Simulation summary

Formula & Case & Theory & Remark & Result \\
\hline
amorphous HfO2 with 6.7 OH per nm² & reaction [C2H5S2]* + HfCl4 → Cl* + [C2H5S2]HfCl3 at a full inhibitor layer of 1,2-ethanedithiol (bound by ethanedithiol + OH* → C2H5S2* + H2O; 3.3 per nm²), 1.19 nm² cell & r2SCAN+rVV10 & not checked against measurements; one patch of a glass that a learned potential made & reaction energy to the adsorbed products, relative to the separated reactants -1.21 eV \\
bare TiN(100) & reaction MoO2(acac)2 → C10H13MoO6* + H* (by C-H scission, with the H going to the surface's N; MoO2(acac)2 = bis(acetylacetonato)dioxomolybdenum), 1.78 nm² cell & r2SCAN+rVV10 & - & length of the new H-N bond in the product 1.02 Å \\
amorphous SiO2 with 4.1 OH per nm² & reaction O-H* + Mn(iPr-amd)2 → O-Mn(iPr-amd)* + HiPr-amd (Mn(iPr-amd)2 = bis(N,N'-diisopropylacetamidinato)manganese) at a full inhibitor layer of (dimethylamino)trimethylsilane (bound by SiMe3(NMe2) + H* → SiC3H9* + C2H7N; 2.8 per nm²), 1.45 nm² cell & r2SCAN+rVV10 & one patch of a glass that a learned potential made; the slab has a lower form & reacting H–N bond distance at the saddle point 1.33 Å; reacting Mn–O bond distance at the saddle point 2.47 Å; reacting O–H bond distance at the saddle point 1.26 Å; d_short(Mn-N) of the reacting pairs at the TS 2.12 Å; longer reacting Mn–N bond distance at the saddle point 2.38 Å \\